* AlRe$_{3}$ScZr in P6$_{3}$mc: PBEsol mass per unit volume 11.91 g/cc, formation energy ΔE$_{cp}$ relative to the most competing phases -13 meV per atom, DOS(E$_{F}$) 0.45 per eV per atom
* HgSi7(P2O7)8 in P-3: r²SCAN mass per unit volume 3.16 g/cc, formation energy ΔE$_{cp}$ relative to the most competing phases 48 meV per atom, cohesion energy 5.42 eV per atom
* B$_{35}$Co$_{36}$Ir in P1: r²SCAN mass per unit volume 7.97 g/cc, formation energy ΔE$_{cp}$ relative to the most competing phases 74 meV per atom, cohesion energy 5.68 eV per atom, DOS(E$_{F}$) 0.27 per eV per atom
* BiCuOS in P4/nmm: r²SCAN mass per unit volume 8.29 g/cc, formation energy ΔE$_{cp}$ relative to the most competing phases -27 meV per atom, cohesion energy 3.76 eV per atom
* B$_{4}$Pt$_{2}$Ti$_{3}$ in P-3m1: r²SCAN mass per unit volume 9.70 g/cc, formation energy ΔE$_{cp}$ relative to the most competing phases 129 meV per atom, cohesion energy 6.50 eV per atom, DOS(E$_{F}$) 0.27 per eV per atom
* Sb$_{3}$TeTi$_{4}$ in P6$_{3}$/mmc: r²SCAN mass per unit volume 6.39 g/cc, formation energy ΔE$_{cp}$ relative to the most competing phases 24 meV per atom, cohesion energy 4.19 eV per atom, DOS(E$_{F}$) 0.57 per eV per atom
* Pd5Au4Sn in Cmmm: r²SCAN mass per unit volume 14.57 g/cc, formation energy ΔE$_{cp}$ relative to the most competing phases 10 meV per atom, cohesion energy 3.98 eV per atom, DOS(E$_{F}$) 0.28 per eV per atom
* O$_{2}$V in P4/nmm: r²SCAN mass per unit volume 4.42 g/cc, cohesion energy 5.95 eV per atom; vs experiment: O2V (P21/c): density = 4.65 g/cm³ (specific gravity), cohesive energy = 5.96 eV per atom (heats of formation)